Calculated properties

wurtzite-structure GaN containing 12.5 at.% zinc and 12.5 at.% germanium relative to total cations (cell and ions relaxed to zero stress, single Ga$_{36}$Zn$_{6}$Ge$_{6}$N$_{48}$ SQS cell) was studied in DFT-PBEsol (remark: not checked against measurements), where its electromechanical coupling factor kt² equals 1.2 %.

chromium-doped wurtzite GaN (25% of cation sites) (cell and ions relaxed to zero stress, single Ga$_{36}$Cr$_{12}$N$_{48}$ SQS cell) was studied in hybrid DFT (HSE06) (remark: not checked against measurements; an electronic state is unsure), where its electromechanical coupling factor kt² equals 4.0 %.

wurtzite-structure GaN containing 16.7 at.% beryllium and 16.7 at.% germanium relative to total cations (cell and ions relaxed to zero stress, single Ga$_{32}$Be$_{8}$Ge$_{8}$N$_{48}$ SQS cell) was studied in DFT (r2SCAN) (remark: not checked against measurements), where its electromechanical coupling factor kt² equals 0.7 %.